Computed values

- cubic ceria(111) with a cubic PtSn₂(111) overlayer: r2SCAN+rVV10 with HSE06 band edges (remark: this method failed a lab check: a barrier's change between two metals on one substrate) electron barrier height 0.761 eV, hole barrier height 2.72 eV
- rock-salt lithium fluoride (100)/tetragonal copper cadmium germanium selenide (001) stack: r2SCAN+rVV10 with HSE06 band edges valence band lineup (LiF measured from Cu₂CdGeSe₄) -4.63 eV, conduction band lineup (LiF measured from Cu₂CdGeSe₄) 6.39 eV
- P63/mmc Nb2GaC(0001) on F-43m CdS(111)A: r2SCAN+rVV10 (remark: this method failed a lab check: work of separation) work of separation W_sep 3.09 J/m²
- orthorhombic barium titanate (100) on a double perovskite tricalcium tungstate (001) substrate: r2SCAN+rVV10 work of separation W_sep 2.96 J/m², smallest cross-interface atomic separation 1.82 Å, interface dipole 1.89 eV
- Pnma YScO3(100) on P21/m ZrSe3(001): r2SCAN+rVV10 with HSE06 band edges valence band lineup (YScO₃ measured from ZrSe₃) -1.27 eV, conduction band lineup (YScO₃ measured from ZrSe₃) 4.09 eV
- bilayer with SrFI on top of tin monosulfide: r2SCAN+rVV10 with HSE06 band edges conduction band lineup (SrFI measured from SnS) 1.08 eV
- orthorhombic Mg2 S3 Zn1 [Cmc2₁]: r2SCAN+rVV10 G 24 GPa, elastic modulus (E) 63 GPa
- tetragonal yttrium disilicide (101) on a rhombohedral bismuth telluride (0001) substrate: r2SCAN+rVV10 (remark: this method failed a lab check: work of separation) work of separation W_sep 0.867 J/m²
- β-PbF₂(110) on a cubic beryllium sulfide (110) substrate: r2SCAN+rVV10 work of separation W_sep 0.966 J/m², smallest cross-interface atomic separation 1.51 Å, interface dipole -1.73 eV
- perovskite lanthanum rhodate (100)/orthorhombic lanthanum gallate (100) stack: r2SCAN+rVV10 with HSE06 band edges valence band lineup (LaRhO₃ measured from LaGaO₃) 1.56 eV, conduction band lineup (LaRhO₃ measured from LaGaO₃) -1.79 eV
- cubic calcium sulfide (100) with a hexagonal nickel arsenide (101̄0) overlayer: r2SCAN+rVV10 with HSE06 band edges (remark: this method failed a lab check: a barrier's change between two metals on one substrate) electron barrier height 2.09 eV, hole barrier height 1.31 eV
- α-Al(111) on an orthorhombic lead(II) oxide (100) substrate: r2SCAN+rVV10 (remark: this method failed a lab check: work of separation) work of separation W_sep 0.429 J/m²